Formula  Symmetry  System  Functional  Remark  Result
cubic Al3Sc  No. 221  Ru randomly substituted for Al, concentration 16% on the aluminum sublattice, 12.0 per 100 sites overall  r²SCAN on PBEsol geometries  -  approximate relative contribution of scandium to the PDOS at EF 39 %; approximate relative contribution of aluminum to the PDOS at EF 17 %; approximate relative contribution of ruthenium to the PDOS at EF 44 %
a-Ru36Ta24N40  -  prepared by the melt-quenching technique  r²SCAN on PBEsol geometries  its elements have begun to separate, so it may depend on the cell's size; a learned potential made the glass  approximate fraction of the projected DOS at the Fermi energy on Ru atoms 75 %; approximate fraction of the projected DOS at the Fermi energy on Ta atoms 18 %; approximate fraction of the projected DOS at the Fermi energy on N atoms 8 %